Computed values

HSE06 predicts that a defect pair of a substitutional germanium dopant and a substitutional sulfur dopant (Ge$_{Si}$–S$_{Si}$) in diamond cubic Si has an E$_{b}$ for Ge$_{Si}^{0}$ + S$_{Si}^{+2}$ → (Ge$_{Si}$-S$_{Si}$)$^{+2}$ (positive = bound) of 0.10 eV, an E$_{b}$ for Ge$_{Si}^{0}$ + S$_{Si}^{+1}$ → (Ge$_{Si}$-S$_{Si}$)$^{+1}$ (positive = bound) of 0.13 eV and an E$_{b}$ for Ge$_{Si}^{0}$ + S$_{Si}^{0}$ → (Ge$_{Si}$-S$_{Si}$)$^{0}$ (positive = bound) of 0.07 eV.

r2SCAN+rVV10 gives a neutral missing indium atom (v$_{In}$) in ordered In$_{0.75}$Al$_{0.25}$Sb [I$\bar{4}$2m, #121] (indium-rich environment, lattice site 4d at (x, y, z) = (0, 0.5, 0.25)) a formation energy E$_{f}$ of 2.71 eV.